Calculated properties

[r2SCAN] β-Ga2O3 (C2/m) with B on 4.17% of the Ga sites (1.6×10²¹ cm⁻³), periodic array of neutral dopants, site beside 4 O, at the undoped r2SCAN lattice, a competing form, site symmetry m (remark: not checked against measurements): energy relative to the preferred form with site symmetry m = 0.20 eV, mean B nearest-neighbour bond length = 1.547 Å, min. NN distance of B = 1.519 Å, max. B NN distance = 1.622 Å, B off-center displacement = 0.07 Å
[r2SCAN] InGaZnO4 (R3m) with B on 25% of the In sites (3.1×10²¹ cm⁻³), crystal with Ga and Zn in separate layers, periodic array of neutral dopants, at the undoped r2SCAN lattice, a competing form, site symmetry 3m (remark: not checked against measurements): energy relative to the preferred form with site symmetry m = 0.58 eV, mean B nearest-neighbour bond length = 2.176 Å, min. NN distance of B = 1.424 Å, max. B NN distance = 2.929 Å, B off-center displacement = 0.98 Å